Task: estimate the GFN1-xTB (tight binding) result for ordered GaP₀.₅As₀.₅ (Cm, no. 8) (+4.5% biaxial strain in the (001) plane, other dimensions held).
Answer: strain energy per atom 37.86 meV per atom and mean in-plane normal stress in the tension-positive convention 5.268 GPa

Task: estimate the PBE result for 24R-carborundum (-2.4% biaxial strain in the (0001) plane).
Answer: strain energy per atom 23.19 meV per atom and mean in-plane normal stress in the tension-positive convention -15.35 GPa